{"compound": "Al₃Ga₅Sb₈", "space_group": "Pm", "system": "Zn substituting for Al (site 2 of 2), substitution level 1/6", "method": "HSE06", "calculated largest energy gap near the Fermi level [eV]": 0.822, "calculated HOMO-LUMO energy gap ΔEHL [eV]": 0.000}
{"compound": "Cu₇Ir", "space_group": "Fm3̄m", "system": "neutral C interstitial defect, 32-atom cell, Cu-rich growth conditions", "method": "r2SCAN+SOC", "remark": "doubtful: it includes the strain energy of another functional's geometry", "defect formation energy [eV]": 1.55}
{"compound": "RuB", "space_group": "P6̄m2", "system": "Co substituting for Ru, substitution level 1/18", "method": "PBEsol", "energy of substitution [eV]": 0.77}
{"compound": "Al₄Ga₃ZnLa₂", "space_group": "P4̄m2", "system": "Hg substituting for Ga (5-fold site), substitution level 1/12", "method": "HSE06", "average DOS within approximately ±0.4 eV of the Fermi level [states/eV per atom]": 0.327}
{"compound": "La2YSc", "space_group": "R3m", "system": "(11-20) surface, 3.5 Å film", "method": "HSE06", "remark": "doubtful: it includes the strain energy of another functional's geometry", "specific surface energy [J/m2]": 0.96}
{"compound": "2H-MoSe₂", "space_group": "P6₃/mmc", "system": "Na substituting for Mo, substitution level 1/8", "method": "HSE06+D3(BJ)", "remark": "doubtful: the moment doesn't fit the electron count, so bands are partly filled on this k-mesh", "total magnetization of the cell [μ_B]": 2.5, "highest spin magnetic moment among all atomic sites [μ_B]": 0.450}
{"compound": "Ag₂PtRhBa₈", "space_group": "P2/m", "system": "neutral Rh-on-Ag antisite defect, calculated in a cell of 24 atoms", "method": "r2SCAN", "average DOS within approximately ±0.4 eV of the Fermi level [states/eV per atom]": 0.594}
{"compound": "Nb8Mn", "space_group": "I4/mmm", "system": "neutral Nb vacancy (14-fold site), 27-atom cell", "method": "HSE12s", "remark": "doubtful", "average DOS within approximately ±0.4 eV of the Fermi level [states/eV per atom]": 0.917}
{"compound": "TaTiC", "space_group": "R3m", "system": "neutral Ti vacancy (site 1 of 2), vs. pure elements, 24 atoms/cell", "method": "rMS-RPBEl", "remark": "doubtful: it includes the strain energy of another functional's geometry", "defect formation energy [eV]": 4.17}
{"compound": "Al₃Ga₃In₂P₈", "space_group": "Pm", "system": "Zn substituting for In (site 1 of 2), substitution level 1/4", "method": "SevenNet-l3i5 (machine-learned potential)", "energy of substitution [eV]": -0.04}
{"compound": "Co2NiCu", "space_group": "P3m1", "method": "PBEsol", "unit cell dimension a [Å]": 2.465, "cell parameter along the c axis [Å]": 8.071}
{"compound": "Cd4HgSTe4", "space_group": "R3m", "system": "P substituting for S, 1 in 4", "method": "MS-B86bl", "remark": "doubtful: it includes the strain energy of another functional's geometry", "energy of substitution [eV]": 1.68}
{"compound": "GaInCu₂Pd₂Hf₂", "space_group": "P4̄m2", "system": "neutral Hf-on-Cu antisite defect, calculated in a cell of 32 atoms", "method": "HSE06", "average DOS within approximately ±0.4 eV of the Fermi level [states/eV per atom]": 0.293}
{"compound": "YScGa", "space_group": "P4/nmm", "system": "neutral Ga-on-Sc antisite, 24-atom cell, from the pure elements", "method": "PBEsol", "defect formation energy [eV]": -0.56}
{"compound": "ScAgO₂", "space_group": "C2/m", "method": "r2SCAN", "volumetric mass density [g/cm3]": 5.532, "average nearest-neighbor distance [Å]": 2.086, "average nearest-neighbor distance around Sc (CN = 6) [Å]": 2.121}
{"compound": "Y₃AsS₂ (101̄0) surface", "space_group": "P3̄m1", "system": "thickness t = 3.4 Å", "method": "r2SCAN+rVV10", "remark": "doubtful", "E_vac − EF [eV]": 4.34}
{"compound": "GaNi₆W", "space_group": "P4/mmm", "method": "OFR2", "calculated band gap Eg [eV]": 0.00}
{"compound": "Rh₄Mn₄Zr₃HfGe₄", "space_group": "P4̄3m", "method": "PBEsol", "formation energy per atom [eV atom⁻¹]": -0.50}
{"compound": "Hf₃O", "space_group": "P6₃22", "method": "PBEsol", "mean atomic volume [Å^3/atom]": 16.6}
{"compound": "Ca3SeC3", "space_group": "P-6m2", "method": "LDA", "directionally averaged hole effective mass (harmonic mean) [m0]": 0.569}
{"compound": "Ge₂SeO₃", "space_group": "P2₁", "method": "r2SCAN", "calculated band gap Eg [eV]": 2.55}
{"compound": "Ir₂Sb₂SeS", "space_group": "P2₁", "method": "PBEsol", "formation energy per atom [eV atom⁻¹]": -0.49}
{"compound": "Tl2ReCl2Br4", "space_group": "C2/m", "system": "(110) surface, 17.2 Å film", "method": "HSE06", "remark": "not the ground state", "CBM depth below vacuum [eV]": 4.31}
{"compound": "In₂PAs (112̄0) surface", "space_group": "P6̄m2", "system": "thickness t = 7.7 Å", "method": "PBEsol", "remark": "doubtful", "average DOS within approximately ±0.2 eV of the Fermi level [states/eV per atom]": 0.408}
{"compound": "pyrite-type ZnO₂ (110) surface", "system": "thickness t = 6.9 Å", "method": "SevenNet-l3i5 (machine-learned potential)", "specific surface energy [J/m2]": 1.03}
{"compound": "La₆GeP₂Te₃", "space_group": "P1̄", "method": "N12", "average DOS within approximately ±0.4 eV of the Fermi level [states/eV per atom]": 0.556}
{"compound": "Ta2W2S3Se5", "space_group": "Cm", "method": "r2SCAN+D3(BJ)", "average nearest-neighbor distance around W (CN = 6) [Å]": 2.512}
{"compound": "In7NAs6", "space_group": "R3m", "system": "neutral In vacancy (site 2 of 7), 42-atom cell, from the pure elements", "method": "TM", "remark": "doubtful: it includes the strain energy of another functional's geometry", "defect formation energy [eV]": 2.09}
{"compound": "Al₂Ni", "system": "(100) film, t_film ≈ 13 Å, surface ∥ parent {111}_cubic, outermost Al → Ga", "method": "PBEsol", "calculated band gap Eg [eV]": 0.00}
{"compound": "Cu₄AgTi", "space_group": "F4̄3m", "system": "Au substituting for Cu, substitution level 1/16", "method": "HSE06", "energy of substitution [eV]": -0.09}
{"compound": "IrMnCrSi (110) surface", "space_group": "F4̄3m", "system": "thickness t = 8.2 Å", "method": "HSE06", "remark": "doubtful", "calculated band gap Eg [eV]": 0.00}
{"compound": "Zr₃C₂Sn", "space_group": "P6₃/mmc", "system": "Mo substituting for Zr (3-fold site), substitution level 1/18", "method": "MS-PBEl", "average DOS within approximately ±0.4 eV of the Fermi level [states/eV per atom]": 0.334}